Computed values

Calculations on Mg4Pt2Cu [R-3m] with r2SCAN yield a second-order elastic constant C$_{11}$ of 140 GPa, a second-order elastic constant C$_{12}$ of 80.0 GPa, a second-order elastic constant C$_{13}$ of 60.2 GPa, a second-order elastic constant C$_{33}$ of 131 GPa, a second-order elastic constant C$_{44}$ of 27.4 GPa and a second-order elastic constant C$_{14}$ of -8.8 GPa.